Simulation summary

Within ωB97M-V//PBE0-D3(BJ), the gas-phase reaction AlH2(NH2) → AlH(NH2) + H (remark: not checked against measurements) is found to have a ΔH_diss(298 K) of the bond of 367.1 kJ mol⁻¹, a ΔGr at 298 K and 1 bar of 331 kJ mol⁻¹, a ΔGr at 500 K and 1 bar of 306 kJ mol⁻¹ and a ΔGr at 700 K and 1 bar of 280 kJ mol⁻¹.
the gas-phase reaction Te(tBu)Cl → TeCl + tBu was studied in PBE0-D3(BJ) (remark: spin-orbit coupling is treated only roughly), where its ΔH_diss(298 K) of the bond equals 193.1 kJ mol⁻¹ and its ΔrS(298 K, 1 bar) equals 178 J/(mol K).
the gas-phase reaction AgCl → Ag + Cl was studied in CCSD(T)//PBE0-D3(BJ), where its ΔH_diss(298 K) of the bond equals 303.4 kJ mol⁻¹.
the gas-phase reaction TiH(NMe2)3 → TiH(NMe2)2 + NMe2 was studied in ωB97M(2)//PBE0-D3(BJ) (remark: not checked against measurements), where its ΔH_diss(298 K) of the bond equals 356.9 kJ mol⁻¹.
Within ωB97M(2)//PBE0-D3(BJ), the gas-phase reaction Bi(NEtMe)3 → Bi(NEtMe)2 + NEtMe (remark: not checked against measurements) is found to have a ΔH_diss(298 K) of the bond of 197.6 kJ mol⁻¹.
the gas-phase reaction MoO2Cl2(OH2) → MoO2Cl2 + H2O was studied in CCSD(T)//PBE0-D3(BJ), where its ΔH_diss(298 K) of the bond equals 35.6 kJ mol⁻¹.
the gas-phase reaction BH2Br → BH2 + Br was studied in ωB97M-V//PBE0-D3(BJ) (remark: not checked against measurements), where its ΔH_diss(298 K) of the bond equals 442.8 kJ mol⁻¹, its ΔGr at 298 K and 1 bar equals 406 kJ mol⁻¹, its ΔGr at 500 K and 1 bar equals 381 kJ mol⁻¹ and its ΔGr at 700 K and 1 bar equals 355 kJ mol⁻¹.
the gas-phase reaction InCl2(SMe) → InCl2 + SMe was studied in CCSD(T)//PBE0-D3(BJ) (remark: not checked against measurements), where its ΔH_diss(298 K) of the bond equals 271.3 kJ mol⁻¹.
the gas-phase reaction ZnH(SiMe3) → ZnH + SiMe3 was studied in ωB97M(2)//PBE0-D3(BJ), where its ΔH_diss(298 K) of the bond equals 285.4 kJ mol⁻¹.
Within ωB97M(2)//PBE0-D3(BJ), the gas-phase reaction In(hfac)3 → In(hfac)2 + hfac (hfac: hexafluoroacetylacetonato) (remark: not checked against measurements) is found to have a ΔH_diss(298 K) of the bond of 393.7 kJ mol⁻¹.
Within CCSD(T)//PBE0-D3(BJ), the gas-phase reaction ZnI → Zn + I is found to have a ΔH_diss(298 K) of the bond of 98.0 kJ mol⁻¹.
the gas-phase reaction ZnMe(nPr) → ZnMe + nPr was studied in ωB97M(2)//PBE0-D3(BJ) (remark: the same calculation in ωB97M-V missed its lab check), where its ΔH_diss(298 K) of the bond equals 293.6 kJ mol⁻¹.